Simulation summary

The recoil ejection of Mo from the surface of monolayer of MoS2 with S replaced by F at 1.4 per nm² (Mo given momentum along the outward surface normal, 5 Mo-S and 1 Mo-F bonds to the rest of the surface, Δz = 1.58 Å below the highest atom, 1.40 nm² cell, 0 K) was studied in r2SCAN molecular dynamics (remark: not checked against measurements), where its outward kinetic energy left to the Mo once it has escaped (estimated after a recoil of 17.59 eV) equals 0.15 eV, its outward kinetic energy left to the Mo once it has escaped (estimated after a recoil of 18.23 eV) equals 0.36 eV, its outward kinetic energy left to the Mo once it has escaped (estimated after a recoil of 19.75 eV) equals 1.05 eV and its outward kinetic energy left to the Mo once it has escaped (estimated after a recoil of 20.84 eV) equals 1.64 eV.
Within rev-vdW-DF2, the reaction Ti(N(CH3)2)2Cl2* → Ti(N(CH3)2)2Cl* + Cl* on Al-terminated Al3Ti(110) precovered with 8.6 C per nm² (A = 1.4 nm²) (remark: this method missed its lab check on clean surfaces' barriers; the surface itself rearranges; the layer rearranges into a higher form than its reference, and a lower one may exist; an adsorbed state may be short-lived; the layer rearranges into a lower form than its reference; the layer has a lower arrangement that the search missed; the barrier may be too high, as the path starts above the reactants' lowest state; counts from the reactant's rearranged layer; may include a further rebuilding of the surface; the barrier may be too low, as DFT didn't follow the whole path) is found to have a reverse activation barrier from the separately adsorbed products of 1.42 eV.
A substitutional P impurity at the Si site paired with a vacancy on the C sublattice in 4H-CSi (carbon and silicon sites both quasi-cubic, net magnetic moments of 1 and 0 μB for charge states +2 and +1 respectively, charge state +1 in a metastable configuration) was studied in DD-r2SCAN (remark: such values missed their lab check), where its emission width at 0 K (electron capture at charge +2) equals 0.38 eV and its emission width at 0 K (hole capture at charge +1) equals 0.40 eV.
Within collision-limit rate theory on PW6B95-D3(BJ)//ωB97X-D3(BJ), the gas-phase protolysis SiH2I2 + HN(CH3)2 → SiH2IN(CH3)2 + HI (remark: the same calculation in ωB97M-V missed its lab check on rates; no saddle was found, and the real rate may be far lower) is found to have a log10 of an upper bound on the rate constant in cm³ molecule⁻¹ s⁻¹ (100 °C, high-pressure limit) of -11.9, a log10 of an upper bound on the rate constant in cm³ molecule⁻¹ s⁻¹ (200 °C, high-pressure limit) of -11.6, a log10 of an upper bound on the rate constant in cm³ molecule⁻¹ s⁻¹ (300 °C, high-pressure limit) of -11.4 and a log10 of an upper bound on the rate constant in cm³ molecule⁻¹ s⁻¹ (400 °C, high-pressure limit) of -11.2.
A substitutional Re impurity at the In site in zinc-blende InP (spin-polarized, total moment 2 μB at charge state +2 and 1 μB at charge state +1) was studied in DD-r2SCAN + one-dimensional multiphonon theory with HSE06 coupling (remark: other routes probably dominate; such values missed their lab check badly, and real capture can be far faster), where its direct multiphonon capture cross-section at 300 K (hole capture at charge +1) equals 1.7e-21 cm².
Within optB88-vdW//rev-vdW-DF2, the reaction Ir(C2H4)2(Cp)* → Ir(C2H4)2* + (Cp)* on Ir(111) precovered with 1.2 (Cp) per nm² (A = 1.61 nm²) (remark: the same calculation in rev-vdW-DF2 missed its lab check on clean surfaces' barriers; the clean surface's value is doubtful; DFT didn't follow the whole path; it binds differently on the clean surface) is found to have an energy of the transition state less that on the clean surface, both relative to the gas of 0.55 eV.
the reaction Al(N(CH3)2)2(MeCp)* → Al(N(CH3)2)2* + (MeCp)* on Al-terminated D023-ZrAl3(110) was studied in harmonic transition-state theory on r2SCAN+rVV10//rev-vdW-DF2 (remark: the same calculation in rev-vdW-DF2 missed its lab check on barriers), where its log10 of the forward rate constant in s⁻¹ (200 °C) equals 8.0, its log10 of the forward rate constant in s⁻¹ (300 °C) equals 8.8, its log10 of the forward rate constant in s⁻¹ (400 °C) equals 9.4, its log10 of the backward rate constant in s⁻¹ (300 °C, per site at unit coverages) equals 5.1 and its log10 of the reaction probability per collision from the gas (300 °C) equals 0.0.
Within HSE06//r2SCAN+rVV10, the removal of one surface atom as GeF2(g) on (2×1)-reconstructed Ge(100) with one Cl on every dimer atom after Cl→F exchange of 1.6 per nm² (cell area 1.28 nm²) (remark: not checked against measurements; an upper bound) is found to have a removal energy (at the easiest site found, with any ligands taken from the surface) of 2.54 eV.